DFT results

Decohesion between adjacent (111) planes in cubic silicon (Si) [Fd-3m, No. 227] (interlayer spacing 2.36 Å at the cleavage plane) was studied in r2SCAN meta-GGA (remark: on a k-mesh that may miss the band edges), where its calculated band gap at a rigid opening of 1.4 Å equals 0.29 eV, its calculated band gap at a rigid opening of 1.9 Å equals 0.50 eV, its calculated band gap at a rigid opening of 2.6 Å equals 0.54 eV and its calculated band gap at a rigid opening of 3.6 Å equals 0.56 eV.
hexagonal aluminum nitride (AlN) [P6_3mc, No. 186] (wurtzite, uniaxial strain perpendicular to the (10-10) plane, in-plane lattice parameters fixed) was studied in HSE06 on r2SCAN geometries (remark: on a coarse k-mesh that may miss the band edges), where its band-gap energy at the highest point of the r2SCAN stress–strain curve equals 3.57 eV.